With r2SCAN+rVV10, we obtain for ZnNi5K3As6 [Imm2] a bulk modulus K of 41 GPa. With DFT-r2SCAN, we obtain for Ir11TcCa12 [P-31m] a bulk modulus K of 82 GPa. With r2SCAN+rVV10, we obtain for Hg3Y2Na2 [I4/mmm] a bulk modulus K of 19 GPa. With DFT-r2SCAN, we obtain for GaInCd2Ge2N6 [I-42d] a bulk modulus K of 165 GPa. With DFT-r2SCAN, we obtain for Li2SrO2 [P-3m1] a bulk modulus K of 84 GPa. With r2SCAN+rVV10, we obtain for SnCs3Po3 [C2/m] a bulk modulus K of 12 GPa. Calculations on HfScMgRb3O6 [P-6c2] with r2SCAN+rVV10 yield a bulk modulus K of 106 GPa. Calculations on Nb2O5 [C2/c] with DFT-r2SCAN yield a bulk modulus K of 176 GPa. With DFT-r2SCAN, we obtain for Hf5CN4 [R-3m] a bulk modulus K of 273 GPa. With DFT-r2SCAN, we obtain for Ti4Ge2N3 [R-3m] a bulk modulus K of 197 GPa. Calculations on Ag3HgRu4O12 [R3m] with DFT-r2SCAN yield a bulk modulus K of 145 GPa. With r2SCAN+rVV10, we obtain for SrBaO2 [R-3m] a bulk modulus K of 87 GPa. With DFT-r2SCAN, we obtain for Ga4In6TlRbO16 [P2/m] a bulk modulus K of 156 GPa. Calculations on GaCrB2O6 [R-3] with DFT-r2SCAN yield a bulk modulus K of 215 GPa. Calculations on W6CsN9 [P-62m] with DFT-r2SCAN yield a bulk modulus K of 119 GPa. Calculations on MgNbO3 [P-1] with DFT-r2SCAN yield a bulk modulus K of 169 GPa. Calculations on CuAu-ordered InAlAs2 [P-4m2] with r2SCAN+rVV10 yield a bulk modulus K of 69 GPa. With DFT-r2SCAN, we obtain for AuIn3As2Te2 [P-4m2] a bulk modulus K of 52 GPa. Calculations on PbRh4O8 [R-3m] with DFT-r2SCAN yield a bulk modulus K of 91 GPa. With DFT-r2SCAN, we obtain for Au4Ca2K [I4/mmm] a bulk modulus K of 38 GPa. With r2SCAN+rVV10, we obtain for Nb3Cs2F9 [C2/m] a bulk modulus K of 21 GPa. Calculations on Hf3Lu4O12 [P-1] with DFT-r2SCAN yield a bulk modulus K of 185 GPa. Calculations on Si8BC6N [P21/m] with DFT-r2SCAN yield a bulk modulus K of 212 GPa. Calculations on TcMoCsO7 [Cmc21] with r2SCAN+U+rVV10 yield a bulk modulus K of 41 GPa.